AlBe4LiN4 in P-3m1, vacancy on the N sublattice | the study of a defect in DD-RSH-CAM (on r²SCAN's structures) | depth of the deepest CTL from the closest band edge (DD-RSH-CAM functional): 1.76 eV